Calculated properties

Task: estimate the r2SCAN result for amorphous Si84Na16 oxide (remark: a learned potential made the glass).
Answer: static dielectric constant 4.32